DFT results

Calculations on an AB-type thermal ALD process (A = Ti(CH3)Cl3, B = SiH2Cl2) for TiSi2 on Si-terminated TiSi2(111) in the C54 structure (doses: 10 Pa for 2 s then 100 Pa for 10 s, with 5 s purges) with a mean-field microkinetic model on rev-vdW-DF2 (worse than guessing on published processes) (remark: this model missed its lab check; the model has no sink for the precursor's carbon, so any that stays limits growth; saturation is unsure, as dense layers rebuild the surface; no growth of TiSi2, with solid C favoured; that may be false, as this functional puts deposition too far uphill) yield a net Si gain per ALD cycle at a substrate temperature of 100 °C of 0.00 atoms/nm², a net Ti gain per ALD cycle at a substrate temperature of 100 °C of 0.00 atoms/nm², a net Si gain per ALD cycle at a substrate temperature of 200 °C of 0.00 atoms/nm², a net Ti gain per ALD cycle at a substrate temperature of 200 °C of 0.00 atoms/nm², a net Si gain per ALD cycle at a substrate temperature of 300 °C of 0.00 atoms/nm² and a net Ti gain per ALD cycle at a substrate temperature of 300 °C of 0.00 atoms/nm².
With a mean-field microkinetic model on RPBE//rev-vdW-DF2 (worse than guessing on published processes), we obtain for thermal-mode ALD of WSi2, step 1 WBr5, step 2 SiHCl3, step 3 H2, on the Si-terminated tetragonal WSi2(112) growth surface (doses: 10 Pa for 2 s then 100 Pa for 10 s then 100 Pa for 10 s, with 5 s purges) (remark: this model missed its lab check; growth from the precursor alone may be false; some by-products' volatility is assumed; saturation is unsure, as dense layers rebuild the surface; unlimited, CVD-like growth from an endless supply of gas, off the film's composition) a net Si gain per ALD cycle at a substrate temperature of 400 °C of 0.00 atoms/nm² and a net W gain per ALD cycle at a substrate temperature of 400 °C of 0.96 atoms/nm².